{"compound": "Zr₂Pd₄ZnAl", "space_group": "P3̄m1, #164", "method": "r²SCAN", "G [GPa]": 48.1, "modulus of elasticity [GPa]": 131, "Poisson's ratio": 0.36, "ρ_calc [g/cm^3]": 8.55, "bulk modulus under hydrostatic loading [GPa]": 155, "universal anisotropy index (5G_V/G_R + K_V/K_R − 6)": 0.26}
{"compound": "Ca₂Cu₃Si", "space_group": "R3̄m, #166", "method": "r²SCAN", "imaginary part of the interband dielectric function at 0.5 eV": 100, "imaginary part of the interband dielectric function at 0.75 eV": 52, "imaginary part of the interband dielectric function at 1 eV": 41, "imaginary part of the interband dielectric function at 1.25 eV": 24, "imaginary part of the interband dielectric function at 1.5 eV": 16, "imaginary part of the interband dielectric function at 2 eV": 11}
{"compound": "Sc₄IrAu₂", "space_group": "R3̄m, #166", "method": "r²SCAN", "ħω_p [eV]": 3.11, "v_F,rms [×10⁵ m/s]": 3.10, "λ × ρ_0 [×10⁻¹⁶ Ω m²]": 17.0, "minimum unscreened plasma frequency [eV]": 3.06, "ω_p,max [eV]": 3.23, "resistivity × MFP along the best axis [×10⁻¹⁶ Ω m²]": 15.6}
{"compound": "Li2AlCrO4", "space_group": "P2/m", "method": "r2SCAN+U", "magnetic moment [μB per atom]": 0.0}
{"compound": "Ti₂MnCoRh₂Ga₂", "space_group": "P4̄m2, #115", "method": "r²SCAN", "remark": "metallic, and in good metals electrons carry most of the heat", "bulk/shear modulus ratio": 2.39, "longitudinal wave speed c_L [km s⁻¹]": 5.51, "transverse speed of sound [km s⁻¹]": 2.85, "average elastic wave velocity v_m [km s⁻¹]": 3.20, "T_Debye [K]": 397, "lower limit of lattice thermal conductivity [W m-1 K-1]": 1.1}
{"compound": "Sc2Ni15Ir2", "space_group": "R-3m", "method": "r²SCAN", "PDOS(E_F) of scandium 3d orbitals per eV per atom of Sc": 0.33, "PDOS(E_F) of nickel 3d orbitals per eV per atom of Ni": 0.95, "PDOS(E_F) of iridium 5d orbitals per eV per atom of Ir": 0.96}
{"compound": "K₂CaMgSb₂", "space_group": "P4̄m2, #115", "method": "r2SCAN+rVV10", "electron DOS effective mass [m_0]": 0.21, "N_C (300 K) [cm⁻³]": 2.4e+18, "energy offset of the second conduction band from the first [eV]": 0.43, "hole effective mass m_h* [m_0]": 2.0, "m*_DOS,h [m_0]": 13, "effective DOS N_v (T = 300 K) [cm⁻³]": 1.1e+21}
{"compound": "Ti9In3C2", "space_group": "P-3m1", "method": "r²SCAN", "Ti 3d orbital occupancy per atom": 2.9, "band center ε_3d − E_F of occupied Ti states [eV]": -1.77, "In 5s orbital occupancy per atom": 1.2, "band center ε_5s − E_F of occupied In states [eV]": -6.50, "In 5p orbital occupancy per atom": 2.7, "band center ε_5p − E_F of occupied In states [eV]": -2.47}
{"compound": "TbTmCF₂", "space_group": "P3m1, #156", "method": "r2SCAN shifted to the HSE06 gap", "refractive index perpendicular to the c axis at 589 nm": 3.39, "refractive index at 589 nm for light polarized along c": 2.50}
{"compound": "TaNbCTe₂", "space_group": "P3m1, #156", "method": "r2SCAN+rVV10", "Fermi-level DOS including spin-orbit effects [per eV per atom]": 0.18}
{"compound": "CeSI", "space_group": "Pbca, #61", "method": "r2SCAN+rVV10", "effective DOS N_v (T = 300 K) [cm⁻³]": 7.8e+20, "valence-band separation E_v1 − E_v2 within the VBM spin channel [eV]": 0.00, "absolute energy difference between the majority- and minority-spin VBMs [eV]": 1.29}
{"compound": "filled skutterudite CePt₄Ge₁₂", "method": "r²SCAN", "magnitude of the spin contribution to the cerium magnetic moment in the presence of SOC [Bohr magnetons]": 1.00}
{"compound": "NaAu₂PSe₄", "space_group": "I222, #23", "method": "r2SCAN+rVV10 shifted to the HSE06 gap", "calculated onset energy in excess of the band gap E_g [eV]": 0.71, "threshold energy for direct absorption of 10 per micrometer [eV]": 3.03, "direct contribution to the absorption coefficient at 589 nm [per μm]": 0.68, "ideal solar cell efficiency η (thickness L = 0.5 μm, direct absorption) [%]": 16.3}
{"compound": "CaMo₁₃P₉", "space_group": "P6̄m2, #187", "method": "r²SCAN", "(ρλ)_max (worst transport axis) [×10⁻¹⁶ Ω m²]": 35.5}
{"compound": "BaAl₁₁", "space_group": "I4₁/amd, #141", "method": "r²SCAN", "(ρλ)_max (worst transport axis) [×10⁻¹⁶ Ω m²]": 14.0}
{"compound": "K₄ScPu₃O₁₂", "space_group": "Im3̄m, #229", "method": "r²SCAN", "magnitude of the spin contribution to the oxygen magnetic moment in the presence of SOC [Bohr magnetons]": 0.09, "net μ_spin (SOC) [μB per formula unit]": 6.60}